DFT results

Crystal, Functional, Remark, Schottky barrier to the conduction band [eV], Schottky barrier to the valence band [eV]
P4/mmm CoPt(100) on F-43m AlP(110), r2SCAN+rVV10 with HSE06 band edges, this method failed a lab check: a barrier's change between two metals on one substrate, 1.01, 1.25
"Fm-3m Au(111) on P4/nmm NaMgAs(001), fit 2", r2SCAN+rVV10 with HSE06 band edges, this method failed a lab check: a barrier's change between two metals on one substrate, 1.13, 0.625